First-principles data

We ran HSE06-D3(BJ)//r2SCAN+rVV10 on the reaction O-Sn(iPr)(NMe2)2* + H2O → O-Sn(iPr)(NMe2)(OH)* + HNMe2 (co-reactant's ligand exchange; following O-H* + Sn(iPr)(NMe2)3 → O-Sn(iPr)(NMe2)2* + HNMe2; the grafted Sn is bonded to one O of the surface) on low-cristobalite SiO2(101) carrying 4.9 single (Q³) SiOH groups per 100 Å² (1.63 nm² surface cell) (remark: not checked against measurements) and found that its pre-reaction adsorption energy (negative = energetically favorable) is -0.68 eV, its reaction energy after byproduct desorption, relative to the separated reactants is -0.09 eV, its E(separated products) − E(separated reactants) at the best site found is -0.29 eV, its ΔE (separated reactants → adsorbed products, before desorption) is -0.66 eV and its desorption energy E_des of the gaseous product is 0.58 eV.